crystal  space group  case  theory  remark  result
Al3Sc  Pm-3m  L12 structure, under a constant hydrostatic pressure of 8 GPa, in tension along [100], other stresses relaxed, stress and strain counted from the hydrostatic state  r2SCAN  past the first instability in r2SCAN  d(Al–Al) (most elongated Al–Al bond, tensile strain ε = 32.5%) 3.255 Å; d(Al–Al) (most elongated Al–Al bond, tensile strain ε = 35%) 3.291 Å; d(Al–Al) (most elongated Al–Al bond, tensile strain ε = 37.5%) 3.329 Å; d(Al–Al) (most elongated Al–Al bond, tensile strain ε = 40%) 3.369 Å; d(Al–Al) (most elongated Al–Al bond, tensile strain ε = 42.5%) 3.408 Å; d(Al–Al) (most elongated Al–Al bond, tensile strain ε = 45%) 3.448 Å
WBr4I + HI → WBr3I2 + HBr (gas-phase protonolysis)  -  -  transition-state theory with Eckart tunneling on ωB97M-V//ωB97X-D3(BJ)  this method missed its lab check on rates; strong spin-orbit coupling is left out  log10 P_rxn (per collision, T = 100 °C, high-pressure limit) -8.4; log10 P_rxn (per collision, T = 200 °C, high-pressure limit) -7.5; log10 P_rxn (per collision, T = 300 °C, high-pressure limit) -7.0; log10 P_rxn (per collision, T = 400 °C, high-pressure limit) -6.6
wurtzite GaN  P63mc  Li on Ga's site next to O on N's site, charge +1, spin 1, about C1 symmetry, nucleus: O with 1 Li at 1.91 Å and 3 Ga at 1.95 to 1.98 Å, part of the defect, 3.45 Å from the atom with the most spin  DD-PBE0 on HSE06 geometries  -  isotropic ¹⁷O hyperfine constant A_iso 0.03 MHz; anisotropic part b of the ¹⁷O hyperfine interaction (A∥ = a_iso + 2b) -0.44 MHz; ¹⁷O NQCC 4.05 MHz; Voronoi spin population of the atom 0.006 electrons
β-Ga2O3  C2/m  H_i–Va_Ga, 4-coordinate Ga site, mean Ga–O bond length 1.84 Å, spin-only moments 1 μB (charge -1) and 0 μB (charge -2), charge -1 in a higher-lying local minimum  HSE06  the carrier changes its orbital on the way; the host also self-traps holes; such barriers missed their lab check, and real ones can be far lower  Marcus hole-capture barrier, q = -2 0.02 eV
HfZrO4  Pc  Mg on Hf's site next to W on Hf's site, an ordered alloy, in its lowest form at each charge  r2SCAN  the supercell may bias an open shell's anisotropy; not checked against measurements  lowest principal value of the force dipole tensor at defect charge q = -2, Fermi level at the top of the valence band (positive when it dilates the crystal) -4.6 eV; middle principal elastic dipole moment at charge -2, Fermi level at VBM (sign convention: positive expands the crystal) 1.5 eV; maximum principal elastic dipole, charge -2, E_F − E_VBM = 0 (positive for expansion) 2.7 eV
O on As's site near the interface of Al2O3 on As-terminated In0.5Ga0.5As(001)  -  4.4 Å into the In0.5Ga0.5As from interface 1, the upper As-terminated (001) face of In0.5Ga0.5As against Al2O3, at a site bonded to 2 Ga + 2 In  HSE06  one site in one model; includes a wider rearrangement of the stack; this method missed its lab check  effective correlation energy U_eff at charge state 0 -0.46 eV
amorphous In-Ga-O with In:Ga = 1:1  -  Ga atom (bonded to 4 O; 3.66 Å from the defect) at an O vacancy with one H 2.1 Å away (charge -1; as H on metal; the missing O was bonded to 2 In and 1 Ga; the metals nearest to the vacant site are Ga at 1.6 Å, In at 2.0 Å, In at 2.2 Å, In at 3.7 Å and Ga at 3.7 Å)  r2SCAN  such values missed their lab check; a learned potential made the glass; it may ionize in a larger cell; metals trap two of the electrons, and in HSE06 such forms are almost never as stable as charge +1; the sign means little, as η is near 1  ⁷¹Ga quadrupole coupling constant (C_Q) 21.2 MHz; η (EFG) 0.95
reactant adduct in the vapor-phase protolysis step W(CH3)6 + N2H4 → W(NH2NH)(CH3)5 + CH4  -  multiplicity: singlet  ωB97M-V//ωB97X-D3(BJ)  not checked against measurements  relative enthalpy at 298 K (vs. separated reactants) -52.1 kJ mol⁻¹
abstraction reaction H + Cu(Me-amd) → H2 + Cu(CH3NC(CH2)NCH3) (gas phase)  -  Me-amd: N,N'-dimethylacetamidinate  ωB97M-V//ωB97X-D3(BJ)  this method missed its lab check on transition metals' reaction enthalpies  H(products) − H(reactants) at 298 K -26.5 kJ mol⁻¹; Gibbs free energy of reaction at 100 °C and 1 bar -30.8 kJ mol⁻¹; Gibbs free energy of reaction at 200 °C and 1 bar -32.5 kJ mol⁻¹; Gibbs free energy of reaction at 300 °C and 1 bar -34.3 kJ mol⁻¹; Gibbs free energy of reaction at 400 °C and 1 bar -36.3 kJ mol⁻¹
C  Fd-3m  Cr_C, charge 0, spin 1, about Td symmetry, nucleus: C with 3 C at 1.50 to 1.51 Å and 1 Cr at 1.78 Å, 1.78 Å from the atom with the most spin, mean of 4 alike  HSE06  -  smallest-magnitude principal value of the ¹³C hyperfine tensor -19.2 MHz; middle principal component of the carbon-13 HFC tensor (ordered by magnitude) -19.2 MHz; largest-magnitude principal value of the ¹³C hyperfine tensor -21.6 MHz; core spin-polarisation contribution to the ¹³C Fermi contact term 5.43 MHz
reaction chd* → cyclo[CH2CHCHCHCHCH]* + H* on Ru(0001) precovered with 1.3 cod per nm²  -  1.59 nm² cell, chd: 1,3-cyclohexadiene, cod: 1,5-cyclooctadiene  r2SCAN+rVV10//rev-vdW-DF2  the same calculation in rev-vdW-DF2 missed its lab check on clean surfaces' barriers; an adsorbed state may be short-lived; the top lies below the separated reactants or products  E_a from the adsorbed reactant -0.02 eV
amorphous InGaZnO_x (In/Ga/Zn molar ratio 1/3/2)  -  O atom (bonded to 1 In, 1 Ga and 1 Zn; 2.98 Å from the defect) at interstitial H (charge -1; as H on metal; nearest metals Ga at 1.8 Å, Zn at 1.8 Å, Zn at 2.8 Å, In at 2.9 Å and Ga at 3.1 Å)  r2SCAN  not checked against measurements; a learned potential made the glass; usually not the lowest form at this charge; without the cell's charged background, about 0.2 eV higher per unit of positive charge; with the core hole its sign may differ  initial-state O 1s core-level binding energy shift relative to the O average in the defect-free film -0.06 eV; defect-induced initial-state shift in the O 1s binding energy of the same atom -0.08 eV
Cl/TiN(100) at a coverage of 8.4 atoms/nm² on the initially bare surface  -  recoil ejection of TiCl from the surface, center-of-mass impulse on TiCl along the outward normal, with its Ti atom 2.21 Å below the highest atom and 5 Ti-N bonds to the substrate, cell area 0.71 nm², T = 0 K  r2SCAN+rVV10 on r2SCAN geometries  not checked against measurements  unrelaxed removal energy of neutral TiCl (all atoms fixed) 8.42 eV
C-type Y2O3  -  N_O–Hf_Y, q = 0, 6-fold coordinated Y site, host Y–O bond lengths 2.25–2.33 Å  r2SCAN  -  average partial charge from Bader analysis of 2 oxygen atoms 2.3 Å away from the defect center -1.45 e; Bader effective charge of an individual O atom at a distance of 2.5 Å from the defect center -1.44 e; Bader effective charge of an individual O atom at a distance of 2.7 Å from the defect center -1.44 e; Bader effective charge of an individual Y atom at a distance of 2.7 Å from the defect center 2.18 e; Bader effective charge of an individual Y atom at a distance of 2.8 Å from the defect center 2.17 e; Bader effective charge of an individual Y atom at a distance of 3.0 Å from the defect center 2.17 e
interstitial O near the HfO2/Ge(001) interface  -  1.1 Å into the Ge from interface 1, the upper (001) face of Ge against HfO2, bonded to 2 Ge at charge +2, bonded to 1 Ge + 1 Hf at charge -2  HSE06  one site in one model; one charge is only metastable; includes a wider rearrangement of the stack; not converged with the cell's size; this method missed its lab check  E_t − E_v (+2/+1), Ge 0.77 eV; thermodynamic transition level (+2/+1), energy below the conduction band minimum of Ge -0.11 eV; ε(+2/+1) − E_VBM, a-HfO2 2.65 eV; E_CBM(a-HfO2) − ε(+2/+1) 2.91 eV
aqueous [Ir(C2H3N3)(H2O)5]³⁺  -  octahedral, singlet, ligand bound by 1 ring N, protonated at ring N; ligand, in any protonation state: 1,2,4-triazole  B3LYP-D4/C-PCM with 12 explicit outer waters  -  mean length of the bonds between Ir and the ligand's endocyclic N 2.008 Å; Ir–water bond distance (avg.) 2.070 Å; number of solute–outer water hydrogen bonds with the solute as donor 10; number of H-bonds accepted from outer-shell waters 2
bare W(110)  -  B atom (in BCl2; bonded to 2 Cl, and to 3 W of the surface) of the adsorbed product of the step BCl3 → BCl2* + Cl*, coverage 0.88 per nm²  PBEsol ΔSCF on r2SCAN+rVV10 geometries  its lab check passed, but had no case like this; the product may have lower forms  B 1s binding energy (referenced to the Fermi level, calibrated to one measured line) 190.05 eV
TS of the silylation Sn(CH3)4(g) + Si2H6(g) → Sn(SiH3)(CH3)3(g) + SiH3CH3(g)  -  singlet PES  ωB97X-D3(BJ)  -  Sn···C separation in the bond undergoing cleavage 2.58 Å; order of the breaking tin-carbon bond from Mayer analysis 0.37; interatomic distance of the Si–Si bond undergoing cleavage 2.41 Å; Mayer bond order (MBO) of the Si–Si bond being broken 0.74; length of the forming Sn–Si bond 3.04 Å; Mayer bond order of the incipient Sn···Si bond 0.28
the aqueous cleavage of the Si-O bond of Si(OH)3-OSi(OH)2F (a cluster model of SiO2) by HF with H3O⁺  -  3 further explicit waters, etchant at 1 mol/L, its parts already together, an alternative to the lowest path found, associative path  r2SCAN-D4/SMD//B3LYP-D4  this method missed its lab check  ΔG‡(25 °C, largest rise from reactants or any earlier minimum) 55.9 kJ mol⁻¹
Si2H6(a) → SiH3SiH2(a) + H(a) on Si-terminated Mo3Si(110) predosed to a coverage of 5.9 I atoms/nm²  -  lateral cell area: 1.35 nm²  harmonic transition-state theory on r2SCAN+rVV10//rev-vdW-DF2  the same calculation in rev-vdW-DF2 missed its lab check on clean surfaces' barriers; getting through the layer probably has a higher barrier  log10 of the reverse reaction rate per site in s⁻¹ at unit coverages and 300 °C 10.5; log10 of the reactive sticking coefficient at 300 °C, neglecting site blocking by the layer -5.0
quartz-type GeO2  -  Cd_Ge  HSE06  -  nearest-neighbour Cd–O distance, charge state +4 2.16 Å; Cd off-site displacement, q = +4 2.36 Å; nearest-neighbour Cd–O distance, charge state +3 2.02 Å; Cd off-site displacement, q = +3 2.18 Å; nearest-neighbour Cd–O distance, charge state +2 2.00 Å; Cd off-site displacement, q = +2 2.04 Å
TS for the homogeneous vapor-phase exchange of ligands that converts NbH3F2 and SiH4 into NbH4F and SiH3F  -  singlet PES  ωB97X-D3(BJ)  -  length of the forming Si–F bond 1.88 Å; Mayer bond order of the incipient Si···F bond 0.58
near-interface N vacancy in Si3N4/GaN(1-100)  -  site in the amorphous Si3N4 film, 4.1 Å off interface 2, CN = 3 (Si)  HSE06  one site in one model  total spin magnetic moment (q = +1) 0.00 μB; minimum Si–Si distance across the vacancy (q = +1) 2.47 Å
bare Mo(110)  -  band of the bend of CH bonded to two C and Mo (mixed with the C-C stretch of CH bonded to two C and Mo; bend of CH bonded to two C and two Mo; the highest in wavenumber of 3 such; one mode per cell) at the reacting site after the step C5H5* → C5H4* + H* (earlier: Cp is adsorbed alone), 1.1 nm² cell  rev-vdW-DF2  such values missed their lab check in r2SCAN+rVV10; the product may have lower forms  harmonic wavenumber 1348 1/cm